(V_S + O) near the interface of monolayer MoS2 with an overlying amorphous Al2O3 film, interface 1, 1.5 Å deep in the monolayer MoS2; HISS (remark: one site in one model; not checked against measurements); reaction energy for passivation exchanging atoms with gas-phase O2, Fermi level at mid-gap of monolayer MoS2, exothermic negative -4.14 eV; passivation reaction energy (negative if exothermic) from H2O, releasing H2 (Fermi level at mid-gap of monolayer MoS2) -1.38 eV
N vacancy with added O near the SiO2/Si3N4 interface, z = 1.8 Å into amorphous Si3N4, with z = 0 at interface 1; HSE06 (remark: one site in one model; the defect moves or rebonds away from this site; not checked against measurements); DFT reaction energy of passivation against O2 molecules, EF at mid-gap in amorphous Si3N4 (negative values exothermic) -4.95 eV; passivation reaction energy using H2O as the source and giving off H2 (negative for exothermic), with EF at mid-gap of amorphous Si3N4 -2.33 eV